Simulation summary

Co(PF3)4 adsorbed on Co/Si-terminated CoSi2(110); rev-vdW-DF2 (remark: some starts fell apart, so it may be short-lived); longest Co-P bond length in the adsorbate: 2.08 angstrom; longest F-P bond length in the adsorbate: 1.63 angstrom